First-principles data

Compound & Space group & Case & Theory & Remark & Result \\
\hline
Lu2Mn12P7 & P-6 & - & r²SCAN & - & density 7.05 g/cm³; energy above competing phases 3 meV/atom; cohesive energy 4.14 eV/atom; states at Fermi level 0.55 per eV per atom \\
ordered ZnGe$_{0.5}$Si$_{0.5}$N$_2$ & Pmn2$_1$ & - & HSE06 & - & calculated least direct gap 3.52 eV; density 5.53 g/cm³; energy above competing phases 41 meV/atom \\
La$_3$MgN & Pm$\bar{3}$m & - & PBEsol & - & density 5.69 g/cm³; energy above competing phases -27 meV/atom; states at Fermi level 0.91 per eV per atom \\
Ba3Lu2O6 & I4/mmm & neutral O vacancy & r²SCAN & - & change of the net moment by a vacancy 0.00 μB \\
AlTe$_8$Se$_7$O$_{32}$ & P1 & - & r2SCANh & the magnetic order is undecided & largest atomic moment 0.17 μB; magnetisation 0.02 T \\
2H-AgCoO2 & P63/mmc & - & HSE06 & - & calculated least direct gap 3.49 eV; calculated band gap with spin-orbit coupling 2.76 eV \\
CaGeN2 & I-42d & - & QSGW with the vertex & - & band gap by QSGW with the vertex 4.75 eV; least direct gap by QSGW with the vertex 4.75 eV \\
YAlO3 & P63cm & (11-20) surface & r²SCAN & - & surface energy 0.86 J/m2 \\
Cd$_4$MnSeS$_4$ & I$\bar{4}$ & - & HSE06 & - & calculated least direct gap 1.89 eV; calculated band gap with spin-orbit coupling 1.86 eV \\
ordered Cu$_2$FeGe$_{0.125}$Si$_{0.875}$Se$_4$ & C2 & - & r²SCAN & - & net moment 0.00 μB/atom \\
Mn3FeAl4 & P4/mmm & - & r²SCAN & - & energy of the cheapest swap of two unlike atoms -0.24 eV \\
Y$_7$Pt$_2$Se$_2$ & Imm2 & - & r²SCAN & - & net moment 0.00 μB/atom \\